First-principles data

Within r2SCAN meta-GGA, Ta2ON2 [Pmn21] is found to have a heat of formation of -1.8 eV/atom. GeMoSe5 [P21/c] was studied in r²SCAN+rVV10, where its heat of formation equals -0.4 eV/atom. CoVWN4 [C222_1, no. 20] was studied in r2SCAN meta-GGA, where its heat of formation equals -0.5 eV/atom. Within r²SCAN+rVV10, MoAu5P4 [P-1, no. 2] is found to have a heat of formation of 0.0 eV/atom.